First-principles data

hexagonal Ta2CrB6 in P6/mmm, hexagonal
functional: r2SCAN
avg. Bader charge (Ta): 1.55 e
avg. Bader charge (Cr): 1.10 e
avg. Bader charge (B): -0.70 e

monoclinic Gd2Sc2BI5 in C2/m, monoclinic
functional: r²SCAN+rVV10
hole effective mass along [010]: 0.56 m₀
hole effective mass along c: 1.6 m₀
hole effective mass perpendicular to the bc plane: 16 m₀

orthorhombic YMg7Cu5 in Imm2, orthorhombic
functional: r2SCAN
ε_2^inter(0.5 eV): 167
ε_2^inter(0.75 eV): 80
ε_2^inter(1 eV): 41
ε_2^inter(1.25 eV): 22
ε_2^inter(1.5 eV): 15
ε_2^inter(2 eV): 9.2

orthorhombic CaHBr in Cmcm, orthorhombic
functional: r²SCAN+rVV10
average electron effective mass: 0.89 m₀

triclinic C5H10N10O2 in P-1, triclinic
functional: r2SCAN
E_g (r2SCAN, no SOC): 3.56 eV

SrTcO3 in Pnma
functional: r2SCAN
shear modulus G: 80.0 GPa
Young's modulus of elasticity: 210 GPa
Poisson ratio: 0.31
mass density: 6.27 g/cm³
inverse volume compressibility: 187 GPa
universal elastic anisotropy index: 0.10

tetragonal Zn4Al in I4/m, tetragonal
functional: r2SCAN
3d orbital population per Zn atom (occupied states): 10
barycentre of the filled part of the Zn 3d band referenced to the Fermi energy: -7.90 eV
3p orbital population per Al atom (occupied states): 3.4
barycentre of the filled part of the Al 3p band referenced to the Fermi energy: -4.24 eV

orthorhombic Rb2Co3Se4 in Fmmm, orthorhombic
functional: r²SCAN+rVV10
a-axis electron effective mass: 0.85 m₀
m_e*[010]: 2.2 m₀
effective mass of electrons along the crystallographic c axis: 14 m₀

monoclinic CaFe2F10 in Pc, monoclinic
functional: HSE06
magnitude of the largest Fe magnetic moment within atomic spheres: 3.21 Bohr magnetons

Sc5Rh2Al4 in Pbam
functional: r2SCAN
reflectivity at 450 nm: 51 %
reflectivity at 550 nm: 53 %
reflectivity at 633 nm: 54 %
reflectivity at 650 nm: 54 %

monoclinic Ba3SrNi in Cc, monoclinic
functional: r²SCAN+rVV10
DOS at E_F: 0.66 per eV per atom

orthorhombic CaMg5Zn2 in Immm, orthorhombic
functional: r2SCAN
avg. Bader charge (Ca): 1.34 e
avg. Bader charge (Mg): 0.96 e
avg. Bader charge (Zn): -3.07 e

tetragonal LaRh2GaSi in I4mm, tetragonal
functional: r2SCAN
EFG tensor eigenvalue V_zz for Ga: 1.39 ×10²¹ V/m²
Ga quadrupolar asymmetry parameter η_Q: 0.00
magnitude of C_Q(Ga): 5.76 MHz
highest-frequency Ga NQR line: 2.88 MHz
EFG tensor eigenvalue V_zz for Si: 2.17 ×10²¹ V/m²
Si quadrupolar asymmetry parameter η_Q: 0.00

monoclinic CuAuF6 in P2_1/c, monoclinic
functional: r2SCAN
m(Cu): 0.94 Bohr magnetons
m(Au): -0.70 Bohr magnetons

orthorhombic Ca3Au2Zn in Pnma, orthorhombic
functional: r2SCAN
Au–Zn nearest-neighbor distance: 2.59 Å
Ca–Zn nearest-neighbor distance: 3.04 Å

tetragonal Cr3RuRh2 in P4/mmm, tetragonal
functional: r2SCAN
magnetic moment: 0.00 μB/atom